Q: What does MACE-MPA-0 (machine-learned potential) give for a neutral oxygen vacancy (next to 2 Hf and 1 Ti) in Hf2ZrTiO8 [#6] (24-atom cell, chemical potentials of the pure elements)?
A: The formation energy is 4.64 eV.

Q: What does PBE give for a neutral gallium vacancy (site 1 of 2) in InGaSb2 [#115] (24-atom cell, chemical potentials of the pure elements)?
A: The formation energy is 2.17 eV.

Task: estimate the MACE-MPA-0 (machine-learned potential) result for a neutral silicon vacancy in β-trisilicon tetranitride [#176] (28-atom cell, Si-rich growth conditions).
Answer: formation energy 11.62 eV

Q: What does PBE+D3(BJ) give for a neutral tellurium vacancy (next to 4 Bi and 2 Sb) in Bi2Sb2STe5 [#2] (30-atom cell, chemical potentials of the pure elements)?
A: The formation energy is 1.58 eV.

Task: estimate the r²SCAN+SOC result for a neutral mercury-on-zinc antisite (site 1 of 2) in HgZn3S4 [#115] (biaxial ε∥ = +1.2%, (001) plane in the ordered lattice's basis, cell size 32 atoms, μi at pure-element values) (remark: doubtful: it includes the strain energy of another functional's geometry).
Answer: formation energy 1.66 eV

Task: estimate the LDA result for a neutral lead vacancy (site 2 of 2) in lead zirconate titanate 50/50 [#99] (30-atom cell, chemical potentials of the pure elements) (remark: doubtful: it includes the strain energy of another functional's geometry).
Answer: formation energy 5.57 eV

Task: estimate the PBEsol result for neutral hydrogen at an interstitial site in ScIn2GaN4 [#156] (32-atom cell, chemical potentials of the pure elements).
Answer: formation energy 1.13 eV

Task: estimate the PET-OMAD-S (machine-learned potential) result for a neutral silicon vacancy (next to 3 Nb, 5 Si and 2 W) in NbW2Si6 [#21] (36-atom cell, chemical potentials of the pure elements).
Answer: formation energy 1.51 eV